Simulation summary

Hf$_5$Fe$_4$Al [P4/mmm] by PBEsol → magnetic moment per atom 0.1 μB/atom
Mn$_4$PtPdNi$_2$ [Cmmm], under an applied pressure of 10 GPa by SCAN+rVV10 → magnetic moment per atom 2.0 μB/atom
La$_2$CuN$_3$ [Immm] by optB88-vdW → magnetic moment per atom 0.0 μB/atom
Pt3Ni4Cu [I4/mmm], at 15 GPa by HISS (remark: doubtful) → magnetic moment per atom 0.5 μB/atom